Computed values

vdW-DF-cx run on TaNbRu6 (P4/mmm), neutral niobium-on-tantalum antisite defect, 32-atom supercell, referenced to the pure elements (remark: doubtful: it includes the strain energy of another functional's geometry) finished: formation energy = 0.22 eV
DFT (PBE) run on SnGe (P3m1), neutral vacant germanium site (site 3 of 4), 32-atom supercell, Ge-rich conditions (remark: doubtful: it includes the strain energy of another functional's geometry) finished: formation energy = 0.66 eV
DFT-LDA run on CdZnSnGeO6 (R3), neutral interstitial tin, 40-atom supercell, referenced to the pure elements (remark: doubtful: it includes the strain energy of another functional's geometry) finished: formation energy = 1.38 eV
DFT (PBEsol) run on Re2Al (I4/mmm), neutral aluminum-on-rhenium antisite defect, 27-atom supercell, Al-rich conditions finished: formation energy = 1.04 eV